DFT results

The (100) surface plane of Ga2AlN2P (space group Imm2, no. 44) (film thickness 10.2 Å) was studied in GGA-PBEsol, where its surface energy per unit area equals 1.01 J m⁻².

The (010) surface of W3Ag (space group Immm) (6.6 Å film) was studied in optB88-vdW (remark: doubtful: it includes the strain energy of another functional's geometry), where its surface energy per unit area equals 2.62 J m⁻².

Within HISS+SOC, the (11-20) surface plane of Y3Sb2Se (space group P-3m1, no. 164) (film thickness 4.2 Å) (remark: doubtful: it includes the strain energy of another functional's geometry) is found to have a surface energy per unit area of 0.94 J m⁻².

Within r2SCAN meta-GGA, the (001) surface plane of PdNi4Cu4 (space group I4/mmm, no. 139) (film thickness 7.1 Å) is found to have a surface energy per unit area of 2.00 J m⁻².

Within r2SCAN meta-GGA, the (001) surface of LiO (space group Pnma) (15.4 Å film) is found to have a surface energy per unit area of 1.04 J m⁻².

Within HSE06 hybrid DFT, the (11-20) surface plane of YNi4Ga2Al (space group R-3m, no. 166) (film thickness 6.0 Å) (remark: doubtful: it includes the strain energy of another functional's geometry) is found to have a surface energy per unit area of 1.61 J m⁻².

The (001) surface plane of HfZrN2 (space group Pmmn, no. 59) (film thickness 16.3 Å) was studied in GGA-PBEsol, where its surface energy per unit area equals 2.33 J m⁻².

The (0001) surface plane of Mg6Ir2Ag (space group P-3m1, no. 164) (film thickness 8.5 Å) was studied in HSE06 hybrid DFT (remark: doubtful: it includes the strain energy of another functional's geometry), where its surface energy per unit area equals 1.07 J m⁻².

Within EAM (force field), the (010) surface plane of Fe2CoNi3 (space group Cmmm, no. 65) (film thickness 5.2 Å) is found to have a surface energy per unit area of 1.78 J m⁻².

The (11-20) surface plane of wurtzite InBi (film thickness 7.1 Å) was studied in WC (remark: doubtful: it includes the strain energy of another functional's geometry), where its surface energy per unit area equals 0.31 J m⁻².

The (001) surface plane of Ba2AuO4 (space group I4/mmm, no. 139) (film thickness 6.4 Å) was studied in r2SCAN meta-GGA, where its surface energy per unit area equals 0.55 J m⁻².

Within GGA-PBEsol, the (100) surface plane of Sc5Al3 (space group I4/mmm, no. 139) (film thickness 10.9 Å) is found to have a surface energy per unit area of 1.38 J m⁻².

Within GGA-PBEsol, the (11-20) surface plane of CuCoS2 (space group R-3m, no. 166) (film thickness 14.9 Å) is found to have a surface energy per unit area of 0.79 J m⁻².

Within MEAM (force field), the (100) surface of Pt3Cu4 (space group I4/mmm) (6.8 Å film) is found to have a surface energy per unit area of 1.70 J m⁻².

Within GGA-PBEsol, the (010) surface of Fe5Ni (space group C2/m) (10.9 Å film) (remark: not the ground state) is found to have a surface energy per unit area of 3.14 J m⁻².

The (010) surface plane of Ca2Zn3Al (space group Cm, no. 8) (film thickness 6.7 Å) was studied in DFT-LDA (remark: doubtful: it includes the strain energy of another functional's geometry), where its surface energy per unit area equals 1.13 J m⁻².

Within PET-OMAD-S (machine-learned potential), the (100) surface plane of Be4B (space group P4/nmm, no. 129) (film thickness 8.3 Å) is found to have a surface energy per unit area of 2.04 J m⁻².

The (11-20) surface plane of Pt2AuCu (space group P63/mmc, no. 194) (film thickness 6.9 Å) was studied in PET-MAD-S 1.6 (machine-learned potential), where its surface energy per unit area equals 1.82 J m⁻².

Within GGA-PBEsol, the (010) surface plane of InGa4Sb5 (space group Imm2, no. 44) (film thickness 10.9 Å) is found to have a surface energy per unit area of 0.56 J m⁻².

The (101) surface plane of CdSe (space group P42/mnm, no. 136) (film thickness 11.2 Å) was studied in r2SCAN+D3(BJ)-ATM+SOC (remark: doubtful: it includes the strain energy of another functional's geometry), where its surface energy per unit area equals 0.43 J m⁻².

Within GGA-PBEsol, the (100) surface plane of In3Ga2As3Sb2 (space group Imm2, no. 44) (film thickness 6.5 Å) is found to have a surface energy per unit area of 0.53 J m⁻².

Within HSE06 hybrid DFT, the (100) surface of LaPtGe3 (space group I4mm) (4.5 Å film) (remark: doubtful: it includes the strain energy of another functional's geometry) is found to have a surface energy per unit area of 0.88 J m⁻².

The (100) surface plane of Ba2TaS2Se2 (space group I4/mmm, no. 139) (film thickness 9.5 Å) was studied in PET-MAD-S 1.6 (machine-learned potential), where its surface energy per unit area equals 0.57 J m⁻².

The (100) surface plane of YCuOSe (space group P4/nmm, no. 129) (film thickness 9.6 Å) was studied in DFT-LDA (remark: doubtful: it includes the strain energy of another functional's geometry), where its surface energy per unit area equals 1.05 J m⁻².

Within BEEF-vdW, the (010) surface plane of Nb2W2Mo (space group Fmm2, no. 42) (film thickness 4.5 Å) (remark: doubtful: it includes the strain energy of another functional's geometry) is found to have a surface energy per unit area of 2.83 J m⁻².

Within HSE03, the (110) surface plane of Mn2TiS4 (space group C2/m, no. 12) (film thickness 9.4 Å) (remark: doubtful: it includes the strain energy of another functional's geometry) is found to have a surface energy per unit area of 0.15 J m⁻².

In experiments on CdO (Fm-3m), the mean surface energy is 0.5 J/m² (rough surface enthalpy from heat of dissolution of powder, heat of solution calorimetry). The (111) surface of CdO (space group Pm-3n) (3.6 Å film) was studied in r2SCAN meta-GGA, where its surface energy per unit area equals 0.61 J m⁻².

The (100) surface plane of LaPt2Ge (space group Pnma, no. 62) (film thickness 7.6 Å) was studied in r2SCAN+SOC (remark: doubtful: it includes the strain energy of another functional's geometry), where its surface energy per unit area equals 1.37 J m⁻².

The (100) surface plane of Hf4NbC5 (space group I4/m, no. 87) (film thickness 7.2 Å) was studied in r2SCAN+SOC (remark: doubtful: it includes the strain energy of another functional's geometry), where its surface energy per unit area equals 2.60 J m⁻².

The (100) surface of SrIr2SnSb (space group P4/nmm) (4.4 Å film) was studied in MACE-MPA-0 (machine-learned potential), where its surface energy per unit area equals 0.77 J m⁻².

The (010) surface plane of double perovskite La2ZnIrO6 (film thickness 11.5 Å) was studied in r2SCAN meta-GGA, where its surface energy per unit area equals 1.37 J m⁻².

The (001) surface plane of PdAg2 (space group I4/mmm, no. 139) (film thickness 5.9 Å) was studied in PET-OMAD-S (machine-learned potential), where its surface energy per unit area equals 1.14 J m⁻².